DFT results

We ran DFT (r2SCAN) on EuLa₂Si₂ (P4/mbm) and found that its n(Eu 4f) per atom summed over filled states is 6.8, its centre of gravity of the occupied Eu 4f states with respect to the Fermi energy is -0.41 eV, its n(Si 3p) per atom summed over filled states is 3.0 and its centre of gravity of the occupied Si 3p states with respect to the Fermi energy is -2.01 eV.